1. IGZO (InGaZnO4) in P2/m, no. 10, Mn on the Ga site, Ga and Zn ordered in rows, charge 0, spin 2, about Cs symmetry, nucleus: In with 6 O at 2.15 to 2.27 Å, 3.66 Å from the atom with the most spin: PBEsol on HSE06 geometries indium-115 quadrupole coupling constant eQV_zz/h 210 MHz, net spin within the atom's Voronoi cell 0.004 electrons
2. bixbyite indium oxide, In vacancy, charge +1, spin 1, on the In site with 6 O at a mean 2.19 Å, about C1 symmetry, nucleus: In with 6 O at 2.07 to 2.29 Å, 2.29 Å from the atom with the most spin: HSE (remark: a lower, rearranged state exists; the state is in doubt; the sign means little, as η is near 1) indium-115 quadrupole coupling constant eQV_zz/h 142 MHz, η_EFG 0.98